Calculated properties

amorphous InGaZnO4 quenched at 270 K/ps, O atom (neighbours Ga at 1.79 Å (which has 4 O), Zn at 1.95 Å (5 O), Zn at 1.96 Å (4 O)), defect-free, melt-quenched sample 7, broadened by 1 eV, energy scale aligned to the experimental peak of ZnO by r2SCAN with half a core hole (remark: not checked against measurements; a learned potential made the glass) => peak photoabsorption cross section in the single-peaked O K-edge spectrum 1.27 Mb
indium gallium oxide (amorphous, 1 In per 2 Ga), O atom (neighbours Ga at 1.85 Å (which has 4 O), Ga at 1.89 Å (4 O), In at 2.45 Å (5 O)), defect-free, melt-quenched sample 8, broadened by 1 eV, energy scale aligned to the experimental peak of ZnO by r2SCAN with half a core hole (remark: not checked against measurements; a learned potential made the glass) => O K-edge absorption cross section at the 1st of 3 peaks 1.01 Mb, O K-edge XAS intensity at the top of peak 2 of 3 (as a cross section) 1.17 Mb, absolute height of the 3rd of 3 oxygen K-edge absorption peaks 0.52 Mb
In-Ga-Zn oxide (amorphous, 3:2:1 metal atomic ratio), O atom (neighbours Ga at 1.80 Å (which has 4 O), In at 2.10 Å (5 O), In at 2.16 Å (6 O)), defect-free, melt-quenched sample 6, broadened by 1 eV, energy scale aligned to the experimental peak of ZnO by r2SCAN with a full core hole (remark: not checked against measurements; a learned potential made the glass) => O K-edge absorption cross section at the 1st of 2 peaks 1.35 Mb, O K-edge XAS intensity at the top of peak 2 of 2 (as a cross section) 0.79 Mb
gallium zinc oxide (amorphous, 2 Ga per 1 Zn), O atom (neighbours Ga at 1.82 Å (which has 4 O), Ga at 1.89 Å (5 O), Zn at 2.09 Å (4 O)), defect-free, melt-quenched sample 3, broadened by 1 eV, energy scale aligned to the experimental peak of ZnO by LAK with a full core hole on r2SCAN geometries (remark: not checked against measurements; a learned potential made the glass) => O K-edge absorption cross section at the 1st of 3 peaks 1.11 Mb, O K-edge XAS intensity at the top of peak 2 of 3 (as a cross section) 0.69 Mb, absolute height of the 3rd of 3 oxygen K-edge absorption peaks 0.50 Mb
indium gallium oxide (amorphous, 1 In per 5 Ga), O atom (of a hydroxyl; neighbours Ga at 1.87 Å (which has 5 O), In at 2.19 Å (6 O); H at 1.040 Å; 1.04 Å from the defect) at interstitial H (charge +1; as a hydroxyl; nearest metals Ga at 2.3 Å, Ga at 2.5 Å, In at 2.5 Å, Ga at 2.6 Å and Ga at 3.0 Å), broadened by 1 eV, energy scale aligned to the experimental peak of ZnO by r2SCAN with a full core hole (remark: not checked against measurements; a learned potential made the glass) => O K-edge absorption cross section at the 1st of 4 peaks 0.95 Mb, O K-edge XAS intensity at the top of peak 2 of 4 (as a cross section) 1.08 Mb, absolute height of the 3rd of 4 oxygen K-edge absorption peaks 1.28 Mb, peak absorption cross section σ_peak at the oxygen K edge (4th peak out of 4) 0.51 Mb
indium zinc oxide (amorphous, 2 In per 1 Zn), O atom (neighbours In at 2.09 Å (which has 4 O), In at 2.15 Å (6 O), In at 2.16 Å (3 O); 2.3 Å from the defect) at an O vacancy (charge 0; the missing O was bonded to 2 In and 2 Zn; nearest metals In at 1.7 Å, Zn at 2.2 Å, In at 2.4 Å, Zn at 2.6 Å and Zn at 3.3 Å), broadened by 1 eV, energy scale aligned to the experimental peak of ZnO by LAK with a full core hole on r2SCAN geometries (remark: not checked against measurements; a learned potential made the glass) => O K-edge absorption cross section at the 1st of 3 peaks 1.08 Mb, O K-edge XAS intensity at the top of peak 2 of 3 (as a cross section) 0.56 Mb, absolute height of the 3rd of 3 oxygen K-edge absorption peaks 0.50 Mb
In-Ga-Zn oxide (amorphous, 2:3:1 metal atomic ratio), O atom (neighbours Ga at 1.80 Å (which has 4 O), Ga at 1.86 Å (5 O)), defect-free, melt-quenched sample 4, broadened by 1 eV, energy scale aligned to the experimental peak of ZnO by LAK with a full core hole on r2SCAN geometries (remark: not checked against measurements; a learned potential made the glass) => O K-edge absorption cross section at the 1st of 4 peaks 1.06 Mb, O K-edge XAS intensity at the top of peak 2 of 4 (as a cross section) 0.83 Mb, absolute height of the 3rd of 4 oxygen K-edge absorption peaks 0.62 Mb, peak absorption cross section σ_peak at the oxygen K edge (4th peak out of 4) 0.36 Mb
In-Ga-Zn oxide (amorphous, 1:4:1 metal atomic ratio), O atom (of a hydroxyl; neighbours Zn at 2.01 Å (which has 4 O), In at 2.27 Å (5 O), In at 2.62 Å (7 O); H at 0.970 Å; 0.97 Å from the defect) at interstitial H (charge +1; as a hydroxyl; nearest metals Zn at 2.4 Å, In at 2.7 Å, In at 2.8 Å, Zn at 2.9 Å and Ga at 3.2 Å), broadened by 1 eV, energy scale aligned to the experimental peak of ZnO by LAK with a full core hole on r2SCAN geometries (remark: not checked against measurements; a learned potential made the glass) => O K-edge absorption cross section at the 1st of 2 peaks 1.69 Mb, O K-edge XAS intensity at the top of peak 2 of 2 (as a cross section) 0.70 Mb